DFT results

r2SCAN on HSE06 geometries run on bixbyite O3Y2, titanium substituting for yttrium, charge 0, spin 1/2, on the Y site with 6 O at a mean 2.28 Å, about S6 symmetry, nucleus: Ti with 6 O at 2.14 to 2.16 Å, part of the defect and with the most spin (remark: transition-metal guests' couplings missed their lab check; the orbital term is left out, and may be large; in a test radical the isotropic part was over 25% off the all-electron value) finished: A_dip(⁴⁷Ti) (A∥ = A_iso + 2A_dip) = -14.8 MHz
DD-PBE0 on HSE06 geometries run on HfO2 (No. 29), titanium-yttrium pair (Ti_Hf–Y_Hf), charge 0, spin 1/2, about C1 symmetry, nucleus: Ti with 7 O at 1.88 to 2.29 Å, part of the defect, 2.15 Å from the atom with the most spin (remark: transition-metal guests' couplings missed their lab check; a lower, rearranged state exists; the electron may be partly the host's own; the orbital term is left out, and may be large) finished: A_dip(⁴⁷Ti) (A∥ = A_iso + 2A_dip) = -0.22 MHz